When the band of the rock of CH3 bonded to Si (mixed with the antisymmetric Si-C stretch of CH3 bonded to Si; motion of the slab's own bonds; the 3rd highest in wavenumber of 3 such; 2 modes per cell) at the reacting site after the step O-H* + SiMe3(NMe2) → O-SiMe3* + HNMe2 on α-quartz SiO<sub>2</sub>(10-10) (7.6 vicinal silanols nm⁻²) (1.3 nm² supercell) is calculated with rev-vdW-DF2 (remark: such values missed their lab check in r2SCAN+rVV10; the product may have lower forms; less sure, as it couples to atoms that were held), the harmonic wavenumber (intensity-weighted mean) is 673 cm-1.